We ran r2SCAN+D3(BJ)-ATM on the (0 0 1) face of Ti$_2$TaNb$_8$ [C2/m] (12.3 Å film) and found that its specific surface energy is 2.63 J/m².
When a sheet of PbZnTe2 [P3m1] (1 layer) is calculated with HSE06+D3, the cleavage energy is 0.19 J/m².